| Compound | System | Functional | Remark | Result |
|---|---|---|---|---|
| corundum (aluminium oxide) | Vac_Al, charge +2, spin 3/2, about C1 symmetry, nucleus: Al with 6 O at 1.82 to 2.00 Å, 3.49 Å from the atom with the most spin | DD-PBE0 on HSE06 geometries | a lower, rearranged state exists; the state is in doubt; the sign means little, as η is near 1 | ²⁷Al CQ -2.79 MHz |
| wurtzite aluminium nitride | Vac_N, charge +2, spin 1/2, about C3v symmetry, nucleus: Al with 3 N at 1.82 Å, 3.66 Å from the atom with the most spin | r2SCAN on HSE06 geometries | - | ²⁷Al CQ 27.1 MHz; spin-up minus spin-down electron count in the atom's Voronoi cell 0.069 electrons |